Computed values

* cubic yttrium sesquioxide, substitutional palladium on the yttrium site, on the 8a site with 6 O neighbours at a mean 2.28 Å: r2SCAN meta-GGA (remark: the spin is unsure) m$_{loc}$(Pd), q = -1, PAW-sphere projection 1.36 Bohr magnetons, m$_{loc}$(Pd), q = -2, PAW-sphere projection 0.81 Bohr magnetons